compound; space group; case; functional; E(ε) − E(0) [meV/atom]; avg. in-plane stress (+ = tension) [GPa]
Al2GaN7Sc4; I4mm; +0.75% (110) biaxial strain; PET-MAD-S 1.6+D3(BJ) (machine-learned potential); 1.615; 3.361